EAM (force field) run on Ag₃Cu(110) (P4/mmm, #123), slab thickness = 4.0 Å finished: E_surf = 1.01 J/m2
r2SCAN run on BaIrRhCu(11-20) (R3m, #160), slab thickness = 8.7 Å (remark: doubtful) finished: E_surf = 1.40 J/m2
BEEF-vdW run on Fe₂CoPt(100) (I-4m2, #119), slab thickness = 3.6 Å (remark: doubtful: it includes the strain energy of another functional's geometry) finished: E_surf = 2.14 J/m2
HSE06 run on CaNi2Ga2 (P4/nmm), (100) surface, 8.2 Å film (remark: doubtful: it includes the strain energy of another functional's geometry) finished: E_surf = 1.17 J/m2